{"compound": "HfTi3O8", "space_group": "Cmmm", "system": "on the lattice of HfZr3O8", "method": "r2SCAN", "mean nearest-neighbour distance [Å]": 2.181, "mean distance between the titanium site and the 8 closest atoms [Å]": 2.188}
{"compound": "Fe3Co4Ni2Ge3", "space_group": "P-3m1", "method": "PET-OMat-S (machine-learned potential)", "formation energy from the elements [eV atom⁻¹]": -0.14}
{"compound": "NbWS4", "space_group": "Cm", "system": "-1.5% uniaxial strain along [010]", "method": "rev-vdW-DF2", "density of states N(E) averaged over approximately E_F ± 0.2 eV [states/eV per atom]": 0.495, "total energy per atom referenced to zero strain [meV per atom]": 2.822, "σ_uniaxial (tensile > 0) [GPa]": -3.104}
{"compound": "cubic Heusler Ni2MnGa", "system": "+1% biaxial strain in the (001) plane", "lab value": "unstrained Ni2MnGa (L21, Fm-3m): saturation moment per atom 1.04 μB (spontaneous magnetisation at 4.2 or 5 K)", "method": "WC", "magnetic moment [μB/atom]": 1.03}
{"compound": "GaAlAsSb", "space_group": "R3m", "system": "+2.25% shear strain between [0001] and [1-100]", "method": "PBE", "total energy per atom referenced to zero strain [meV per atom]": 1.208, "shearing stress (τ) [GPa]": 0.634}
{"compound": "Mg3ZnO4", "space_group": "Pmmm", "method": "PW91", "calculated minimum direct band gap [eV]": 3.560}
{"compound": "Ba2CdSnH8", "space_group": "P4mm", "method": "PBE+D3", "remark": "doubtful: it includes the strain energy of another functional's geometry", "formation energy from the elements [eV atom⁻¹]": -0.15}
{"compound": "CdGeAs2", "space_group": "Aem2", "method": "LDA", "remark": "doubtful: it includes the strain energy of another functional's geometry", "configurational energy (I-42d ordering taken as zero) [meV per atom]": 32.12}